Calculated properties

Mg<sub>4</sub>GeN<sub>4</sub> (space group P-1), (111) surface by r2SCAN meta-GGA → surface formation energy 1.4 J/m^2
cementite (Fe3C) (space group Pnma), (011) surface by r2SCAN meta-GGA → surface formation energy 2.0 J/m^2
WReCoB<sub>2</sub> (space group Imm2), (121) surface, no spin by r2SCAN meta-GGA → surface formation energy 3.3 J/m^2
Sr<sub>2</sub>MnSbO<sub>6</sub> (space group I4/m), (001) surface by r2SCAN meta-GGA (remark: may be polar) → surface formation energy 1.3 J/m^2
Cu<sub>2</sub>ZnSiSe<sub>2</sub>S<sub>2</sub> (space group C2), (100) surface by r2SCAN meta-GGA → surface formation energy 0.4 J/m^2
Mg<sub>2</sub>TeO<sub>5</sub> (space group Cmcm), (001) surface by r2SCAN meta-GGA → surface formation energy 0.9 J/m^2
Y3Co2Ge7 (space group Cmmm), (151) surface, no spin by r2SCAN meta-GGA → surface formation energy 1.0 J/m^2
DyZn<sub>5</sub> (space group P6/mmm), (11-20) surface by r2SCAN meta-GGA → surface formation energy 1.3 J/m^2
CoAl<sub>6</sub>Ge<sub>2</sub> (space group P-62m), (10-11) surface, no spin by r2SCAN+rVV10 → surface formation energy 1.2 J/m^2
ScSbTe<sub>3</sub> (space group Pnma), (102) surface by r2SCAN+rVV10 (remark: may be polar) → surface formation energy 0.3 J/m^2
Y<sub>2</sub>Ge (space group P-62m), (21-30) surface by r2SCAN+rVV10 → surface formation energy 1.3 J/m^2
HfTiIr (space group I4mm), (110) surface by r2SCAN meta-GGA → surface formation energy 2.0 J/m^2